DFT results

ScAgZnAl (F-43m), +3% biaxial strain in the (001) plane; DFT (PBEsol) (remark: doubtful: the average over energy may be far from the value at the Fermi level itself, and can even change the other way); density of states within about 0.2 eV of the Fermi energy: 0.327 states/eV per atom
PdNiAuIn (Pmmm), (001) biaxial strain, ε_∥ = -3%, ε_⊥ = 0; hybrid DFT (HSE06); density of states within about 0.2 eV of the Fermi energy: 0.171 states/eV per atom; strain-induced change in total energy: 32.88 meV/atom; average of the two in-plane principal stresses (tension taken as positive): -12.34 GPa
MgCdHgCuO₄ (Cm); DFT (r2SCAN); density of states within about 0.2 eV of the Fermi energy: 0.085 states/eV per atom; spin polarisation in the vicinity of the Fermi level: -5.07 %; maximum site-projected spin moment: 0.652 μ_B
Ag₂HgPbSTe₃ (Cm); DFT (PBEsol); density of states within about 0.2 eV of the Fermi energy: 0.307 states/eV per atom; G_Hill: 10.65 GPa; modulus of elasticity (Hill average): 29.63 GPa; Poisson's ratio (Hill): 0.391; polycrystalline longitudinal sound velocity: 2.934 km s⁻¹; transverse elastic wave velocity in the polycrystal: 1.240 km s⁻¹
Pt₂AuIn (P4/mmm); MS1; density of states within about 0.2 eV of the Fermi energy: 0.160 states/eV per atom; ⟨v_F⟩: 5.236 10⁵ m/s
La₂AsTe (P4/mmm); DFT (LDA); density of states within about 0.2 eV of the Fermi energy: 0.395 states/eV per atom; ⟨v_F⟩: 6.710 10⁵ m/s
W3Rh2Pt (P3m1); mBEEF; density of states within about 0.2 eV of the Fermi energy: 0.882 states/eV per atom
MgLaZn₂In (I4̄m2); DFT (LDA); density of states within about 0.2 eV of the Fermi energy: 0.568 states/eV per atom
TaNb₄Mo (Cmmm), uniaxial [100] strain of +2%, laterally clamped; vdW-DF3-opt2; density of states within about 0.2 eV of the Fermi energy: 1.262 states/eV per atom
HfCoNiSi₃ (R3m), under biaxial strain of +1% in the (0001) plane; DFT (r2SCAN); density of states within about 0.2 eV of the Fermi energy: 0.324 states/eV per atom; strain-induced change in total energy: 2.518 meV/atom; average of the two in-plane principal stresses (tension taken as positive): 2.748 GPa
CaAgCuSi2 (I-4m2), at 1.5 GPa; DFT (r2SCAN); density of states within about 0.2 eV of the Fermi energy: 0.266 states/eV per atom
ScAuAg (I4mm), -1% uniaxial deformation along [110]; hybrid DFT (HSE06); density of states within about 0.2 eV of the Fermi energy: 0.278 states/eV per atom; ⟨v_F⟩: 6.799 10⁵ m/s; strain-induced change in total energy: 1.129 meV/atom; uniaxial stress (tension positive): -1.977 GPa